When ZnSeO4 (I-4) is calculated with r²SCAN, the mass per unit volume is 3.45 g/cc, the E_hull (compound itself excluded from the hull) is 27 meV atom⁻¹ and the cohesive energy of the solid is 3.57 eV atom⁻¹.